{"formula": "aluminium arsenide (AlAs)", "measured": "shear modulus = 42.4 GPa, Young's modulus = 116 GPa, C11 = 119.3 GPa (zinc blende, 300 K), C12 = 57.2 GPa (zinc blende, 300 K), C44 = 57.2 GPa (zinc blende, 300 K), Poisson's ratio = 0.27", "xc": "LDA", "VRH shear modulus G [GPa]": 41.22, "modulus of elasticity (Hill average) [GPa]": 104.7, "elastic stiffness constant C11 [GPa]": 112.8, "elastic stiffness constant C12 [GPa]": 57.13, "elastic stiffness constant C44 [GPa]": 53.61, "polycrystalline Poisson's ratio ν (Hill average)": 0.270}
{"formula": "TaMoN", "sg": "#156", "xc": "PET-OMat-S (machine-learned potential)", "VRH shear modulus G [GPa]": 77.68, "modulus of elasticity (Hill average) [GPa]": 210.9, "elastic stiffness constant C11 [GPa]": 350.9, "elastic stiffness constant C12 [GPa]": 157.3, "elastic stiffness constant C13 [GPa]": 204.3, "elastic stiffness constant C33 [GPa]": 412.7}
{"formula": "boron nitride (BN)", "sg": "#187", "case": "initially P-6m2", "measured": "BN (cubic, F-43m): shear modulus = 405 GPa (polycrystal, 298 K, binderless sintered, grain size 2-12 um), Poisson's ratio = 0.12 (polycrystal, 298 K); BN (phase not stated): Young's modulus = 85.5 GPa (ceramic, 298 K, parallel to grain)", "xc": "rev-vdW-DF2", "VRH shear modulus G [GPa]": 95.12, "modulus of elasticity (Hill average) [GPa]": 232.2, "energy difference ΔE with respect to the zincblende phase [meV/atom]": 2.55, "polycrystalline Poisson's ratio ν (Hill average)": 0.221}
{"formula": "InAl2N3", "sg": "#156", "case": "(0001) plane strained biaxially by -3%", "xc": "PBEsol", "VRH shear modulus G [GPa]": 85.07, "modulus of elasticity (Hill average) [GPa]": 224.3, "elastic stiffness constant C11 [GPa]": 352.5, "elastic stiffness constant C12 [GPa]": 144.3, "elastic stiffness constant C13 [GPa]": 106.0}
{"formula": "TiTaCN", "sg": "#123", "xc": "PET-OMAD-S (machine-learned potential)", "VRH shear modulus G [GPa]": 162.3, "modulus of elasticity (Hill average) [GPa]": 410.2, "elastic stiffness constant C11 [GPa]": 494.4, "elastic stiffness constant C12 [GPa]": 236.5, "elastic stiffness constant C13 [GPa]": 126.3, "elastic stiffness constant C33 [GPa]": 636.4}
{"formula": "SiGe", "sg": "#164", "case": "(0001) plane strained biaxially by +1%", "xc": "PBEsol", "VRH shear modulus G [GPa]": 51.87, "modulus of elasticity (Hill average) [GPa]": 126.5, "elastic stiffness constant C11 [GPa]": 149.8, "elastic stiffness constant C12 [GPa]": 43.53, "elastic stiffness constant C13 [GPa]": 27.72, "elastic stiffness constant C33 [GPa]": 180.0}
{"formula": "CuAgIn2Te4", "sg": "I-4", "xc": "PBEsol", "VRH shear modulus G [GPa]": 17.25, "modulus of elasticity (Hill average) [GPa]": 46.16, "highest Gamma-point phonon wavenumber of the calculated cell [1/cm]": 172.1, "ΔH_mix relative to CuInTe2 (I-42d) and AgInTe2 (I-42d) [meV/atom]": 2.269, "polycrystalline Poisson's ratio ν (Hill average)": 0.338, "longitudinal acoustic velocity (polycrystalline average) [km/s]": 3.412}
{"formula": "aluminium antimonide (AlSb)", "case": "(001) plane strained biaxially by +1.5%", "measured": "unstrained AlSb (zincblende, F-43m): shear modulus = 31.1 GPa (isotropic polycrystal average), Young's modulus = 79.4 GPa (isotropic polycrystal average), Poisson's ratio = 0.33", "xc": "PBEsol", "VRH shear modulus G [GPa]": 28.93, "modulus of elasticity (Hill average) [GPa]": 72.91, "strain energy per atom [meV/atom]": 3.110, "average in-plane normal stress (+ tensile, − compressive) [GPa]": 1.146, "polycrystalline Poisson's ratio ν (Hill average)": 0.260}
{"formula": "Pb2CdSTe2", "sg": "#164", "xc": "PET-OMAD-S (machine-learned potential)", "VRH shear modulus G [GPa]": 20.15, "modulus of elasticity (Hill average) [GPa]": 53.07, "elastic stiffness constant C11 [GPa]": 74.55, "elastic stiffness constant C12 [GPa]": 34.80, "elastic stiffness constant C13 [GPa]": 38.04, "elastic stiffness constant C33 [GPa]": 64.03}
{"formula": "Ba3CdF8", "sg": "#221", "xc": "PET-OMAD-S (machine-learned potential)", "VRH shear modulus G [GPa]": 20.68, "modulus of elasticity (Hill average) [GPa]": 56.57, "highest Gamma-point phonon wavenumber of the calculated cell [1/cm]": 330.9, "polycrystalline Poisson's ratio ν (Hill average)": 0.368, "longitudinal acoustic velocity (polycrystalline average) [km/s]": 4.319, "transverse acoustic velocity vT in polycrystalline form [km/s]": 1.976}
{"formula": "carborundum (SiC)", "sg": "#156", "case": "(0001) plane strained biaxially by -0.75%", "measured": "unstrained SiC (hexagonal, P63mc): Young's modulus = 400 GPa (single crystal, whisker); unstrained SiC (phase not stated): shear modulus = 168.3 GPa (298 K, sample density 3.128 g/cm3)", "xc": "PBEsol", "VRH shear modulus G [GPa]": 169.0, "modulus of elasticity (Hill average) [GPa]": 402.6, "elastic stiffness constant C11 [GPa]": 500.2, "elastic stiffness constant C12 [GPa]": 99.76, "elastic stiffness constant C13 [GPa]": 60.01}
{"formula": "PbSb2O6-type calcium metaantimonate", "xc": "PBEsol", "VRH shear modulus G [GPa]": 53.51, "modulus of elasticity (Hill average) [GPa]": 137.3, "elastic stiffness constant C11 [GPa]": 248.7, "elastic stiffness constant C12 [GPa]": 115.2, "elastic stiffness constant C13 [GPa]": 55.97}
{"formula": "B4P3N", "sg": "P-43m", "xc": "PET-OMat-S (machine-learned potential)", "VRH shear modulus G [GPa]": 176.5, "modulus of elasticity (Hill average) [GPa]": 397.2, "highest Gamma-point phonon wavenumber of the calculated cell [1/cm]": 861.2, "ΔH_mix relative to BP (F-43m) and BN (F-43m) [meV/atom]": 347.2, "polycrystalline Poisson's ratio ν (Hill average)": 0.126, "empirical Vickers hardness estimate [GPa]": 26.65}
{"formula": "MgAg", "sg": "#166", "xc": "PET-OMAD-S (machine-learned potential)", "VRH shear modulus G [GPa]": 27.13, "modulus of elasticity (Hill average) [GPa]": 71.72, "elastic stiffness constant C11 [GPa]": 80.30, "elastic stiffness constant C12 [GPa]": 60.40, "elastic stiffness constant C44 [GPa]": 51.65, "polycrystalline Poisson's ratio ν (Hill average)": 0.322}
{"formula": "Al3P2Sb", "sg": "#156", "xc": "PET-OMAD-S (machine-learned potential)", "VRH shear modulus G [GPa]": 32.73, "modulus of elasticity (Hill average) [GPa]": 84.76, "elastic stiffness constant C11 [GPa]": 113.8, "elastic stiffness constant C12 [GPa]": 49.88, "elastic stiffness constant C13 [GPa]": 38.75, "elastic stiffness constant C33 [GPa]": 138.8}
{"formula": "HfMoCO", "sg": "P3m1", "xc": "PET-OMAD-S (machine-learned potential)", "VRH shear modulus G [GPa]": 98.41, "modulus of elasticity (Hill average) [GPa]": 260.1, "elastic stiffness constant C11 [GPa]": 407.9, "elastic stiffness constant C12 [GPa]": 120.4, "elastic stiffness constant C13 [GPa]": 164.9, "elastic stiffness constant C33 [GPa]": 482.6}